Calculated properties

silicon (100) surface in the 2×1 reconstruction with one hydrogen atom at each end of every dimer, etch step (*Si)2(*SiH)SiCl + HF(g) → (*Si)2SiClF + *SiH2 (HF breaking the Si-Si dimer bond), 1.18 nm² surface cell by r2SCAN+rVV10 → length of the new Si-F bond in the product 1.61 Å, length of the new Si-H bond in the product 1.48 Å
amorphous Ta2O5 with 4.7 OH per nm², trichloro(cyclopentadienyl)hafnium adsorbed, 1.27 nm² cell by r2SCAN+rVV10 (remark: includes a surface proton's move; one patch of a glass that a learned potential made; the slab has a lower form) → change in the cell's dipole moment on adsorption (positive if its positive end points outward) -0.45 e Å, zero-point correction to the adsorption energy 0.07 eV, harmonic entropy of adsorption (250 °C, 1 bar) -209 J/(mol K)
anatase-phase TiO2 in which tin replaces 6 of the titanium atoms in 8 formula units, one unstressed quasirandom C2/m supercell, prototype anatase axes ordered a ≤ b, constant-strain values for one domain at 0 K by LDA (remark: the same calculation in r2SCAN+rVV10 missed its lab check) → lowest principal static permittivity 10.5, middle principal static permittivity 13.7, highest principal static permittivity 14.7
amorphous Si3N4 with 4.3 NH2 and 4.3 NH per nm², Cl atom (bonded to Al; accepting 2 H bonds from N) of intact adsorbed AlMe2Cl, coverage 0.86 per nm² by r2SCAN ΔSCF on r2SCAN+rVV10 geometries (remark: not checked against measurements; one small patch, and a learned potential made the glass; the surface is metastable, as it has a lower form) → core-level Cl 2p3/2 binding-energy shift (relative to Cl bonded to Al in gaseous AlMe2Cl) -2.61 eV, initial-state part of the Cl 2p3/2 shift (relative to Cl bonded to Al in gaseous AlMe2Cl) -1.34 eV, final-state (screening) part of the Cl 2p3/2 shift (relative to Cl bonded to Al in gaseous AlMe2Cl) -1.27 eV
AlSb (space group F-43m, no. 216), C dopant on an Al site (C_Al), charge +1, defect conc. 1E20 cm-3, w/o free-carrier scattering by HSE06 (partly with r2SCAN force constants) + T-matrix and Boltzmann transport (remark: the same calculation in r2SCAN missed its lab check on dopants that give free carriers) → lattice thermal conductivity at 300 K (with only the defect's mass change) 64.7 W/(m K)
wurtzite AlN with Zn on 12.5% of the cation sites and Ti on 12.5% of the cation sites, stress-free, one quasi-random Al36Zn6Ti6N48 cell by HSE06 → longitudinal sound speed along c at open circuit 9.41 km/s
the gas-phase dissociation OsO4 → OsO3 + O by ωB97M-V//ωB97X-D3(BJ) (remark: not checked against measurements; unsure, as CCSD(T) disagrees) → bond dissociation energy at 0 K 4.06 eV
Ru(0001) with one hcp-bound O atom per four top-layer Ru atoms (2×2 periodicity), O atom (bonded to C, and to Ru of the surface) of intact adsorbed acetone, 0.99 nm⁻² coverage by r2SCAN ΔSCF on r2SCAN+rVV10 geometries → core-level O 1s binding energy (from the Fermi level, calibrated to one measured line) 531.96 eV
wurtzite AlN with B on 8.33% of the cation sites, (0001) film at +1% biaxial strain, one quasi-random Al44B4N48 cell, single domain by LDA (remark: not checked against measurements) → piezoelectric constant e33 1.81 C/m², piezoelectric constant e31 -0.58 C/m², piezoelectric constant e15 -0.23 C/m², piezoelectric constant e31,f of a clamped film -1.17 C/m²
exchange reaction AlF3(g) + Zn(C2H5)2(g) → Al(C2H5)F2(g) + Zn(C2H5)F(g) by PBE0-D3(BJ)//ωB97X-D3(BJ) (remark: not checked against measurements) → reaction enthalpy at 298 K 46.2 kJ/mol
bare W(110) slab, reaction [C4H7O]* + Ru(tmm)(CO)3 → [C4H7O]Ru(tmm)(CO)2* + CO (Ru(tmm)(CO)3 = tricarbonyl(trimethylenemethane)ruthenium) at a full inhibitor layer of butanal (bound by butanal → C4H7O* + ½ H2; 4.0 per nm²), less one molecule per cell,, 1.48 nm² supercell by rev-vdW-DF2//r2SCAN+rVV10 (remark: not checked against measurements) → reaction energy (from the separated reactants to the adsorbed products) -0.41 eV, reaction energy (from the separated reactants to the separated products) 0.88 eV
amorphous In-Ga-Zn-O (In:Ga:Zn = 5:1:6), O atom (bonded to 1 In, 1 Ga and 1 Zn; 2.83 Å from the defect) at interstitial H (charge -1; as H on metal; nearest metals Zn at 1.7 Å, In at 2.0 Å, In at 2.8 Å, In at 3.0 Å and Zn at 3.1 Å) by r2SCAN (remark: not checked against measurements; a learned potential made the glass; usually not the lowest form at this charge; without the cell's charged background, about 0.2 eV higher per unit of positive charge; with the core hole its sign may differ) → initial-state O 1s binding-energy shift (relative to its element's mean in the defect-free film) -0.26 eV, initial-state O 1s binding-energy shift (relative to the same atom without the defect) 0.08 eV
H-covered 4H-SiC(000-1), reaction SiH4(g) + H* → SiH3* + H2(g) (exchange with a surface group; the molecule's Si atom gives one of its own H atoms to the leaving group, and takes the surface's) at a surface C atom, 0.98 nm² cell by HSE06-D3(BJ)//r2SCAN+rVV10 with a ωB97M-V cluster correction (remark: not checked against measurements; a higher saddle may lie on the way; an unconfirmed saddle) → activation barrier (from the adsorbed state) 3.06 eV, transition-state energy (relative to the separated reactants) 2.84 eV, reverse barrier (from the adsorbed products) 3.18 eV, overall barrier (largest rise from any state to a later one, desorption included) 3.06 eV
α-quartz SiO2(0001) with 9.7 × 10¹⁴ F atoms/cm², etch step (*O)2SiF2 + HF(g) + NH3(g) → (*O)SiF3 + *OH + NH3(g) (HF breaking the Si-O back bond, with NH3 as the proton's relay), 1.44 nm² surface cell by HSE06-D3(BJ)//r2SCAN+rVV10 (remark: one edge is a state of the slab's back) → theoretical gap of the thin slab with its surface states (before the step) 7.75 eV, highest occupied level of the slab (before the step, relative to vacuum) -10.34 eV, lowest unoccupied level of the slab (before the step, relative to vacuum) -2.59 eV, theoretical gap of the thin slab with its surface states (after the step, with any gaseous product gone) 7.73 eV, highest occupied level of the slab (after the step, with any gaseous product gone, relative to vacuum) -10.38 eV, lowest unoccupied level of the slab (after the step, with any gaseous product gone, relative to vacuum) -2.64 eV
rhombohedral GeTe, La dopant on a Ge site (La_Ge) by r2SCAN+rVV10 with HSE06 band edges + a hydrogenic model with r2SCAN's band mass (remark: spin-orbit coupling matters here, and is left out; less sure for a partly filled d or f shell; this method missed its lab check) → transition level above valence band (+1/0) 0.72 eV, transition level below conduction band (+1/0) 0.00 eV
gaseous InMe2(iPr-amd), iPr-amd: N,N'-diisopropylacetamidinato by PBE0-D3(BJ) → In-C distance (centre to ligand) 2.155 Å, shortest In-N distance (centre to ligand) 2.225 Å, longest In-N distance (centre to ligand) 2.228 Å, intrinsic atomic orbital charge on the central In 0.97 e, Bader charge on the central In 1.40 e
a parallel bilayer of InSe in AbbA BccB stacking, at +4% biaxial strain, sites lettered from the bottom, anions in capitals by optB86b-vdW (remark: not checked against measurements) → valence band maximum relative to the vacuum above -5.663 eV, conduction band minimum relative to the vacuum above -5.218 eV
NH3_ad on the rhodium (111) facet already bearing Cp ligands at a surface density of 1.9 nm⁻², surface cell area 1.57 nm² by optB88-vdW//rev-vdW-DF2 (remark: the same calculation in rev-vdW-DF2 missed its lab check on clean surfaces) → adsorption energy (negative if bound) -0.90 eV
WSi2 (space group I4/mmm, no. 139), C11b structure, uniaxial strain perpendicular to (100), in-plane lattice parameters fixed by PBEsol (remark: past the first instability in r2SCAN) → true tensile stress (at 18% tensile strain) 43.4 GPa, true tensile stress (at 21% tensile strain) 43.8 GPa, true tensile stress (at 24% tensile strain) 43.6 GPa, true tensile stress (at 27% tensile strain) 43.1 GPa, true tensile stress (at 30% tensile strain) 42.6 GPa
hydroxylated (-111) face of monoclinic-phase HfO2 bearing 2.3 terminal and 2.3 bridging OH groups per square nanometer, C atom (bonded to O and W; one of 5 alike) of intact adsorbed W(CO)6, 0.76 nm⁻² coverage by r2SCAN on r2SCAN+rVV10 geometries (remark: a bond of the surface opens) → Bader charge of C (ground state) 0.75 e, Bader charge of C (with the core hole, counting its charge) 0.17 e, adsorbate's gain of Bader electrons with the core hole (which overstates the charge transfer) 0.18, range of the initial-state C 1s shifts over the like atoms (highest less lowest) 0.52 eV
bixbyite In2O3 (space group Ia-3, no. 206), vacancy–H complex (V_O–H_i), total magnetic moment 1 μB for q = +2 and 0 μB for q = +1, metastable configuration at q = +2 by HSE06 (remark: one charge is never the lowest (negative U); the pair isn't bound at some charges; one vibration describes it poorly; such values missed their lab check) → effective phonon energy (charge +2, along the +2/+1 configuration coordinate) 86 meV, effective phonon energy (charge +1, along the +2/+1 configuration coordinate) 51 meV
vacancy of Se in free-standing monolayer MoSSe (Janus 2H) by dielectric-dependent range-separated hybrid r2SCAN → most stable charge with Fermi level in mid gap 0.00 e, highest stable charge 0.00 e, lowest stable charge -1 e
surface reaction CH2NH_ads → CH2_ads + NH_ads on tetragonal MoSi2(112), Si termination by optB88-vdW//rev-vdW-DF2 (remark: not checked against measurements) → reaction energy (each species adsorbed separately) -0.67 eV
N,N'-diisopropylacetamidine adsorbed on hydroxylated α-Al2O3(0001), with 15.3 bridging OH per nm², coverage 0.73 per nm², intact by r2SCAN+rVV10 → shortest hydrogen bond (O-H···N, from the surface's H to the acceptor) 2.17 Å, largest change in C-N bond length on adsorption 0.010 Å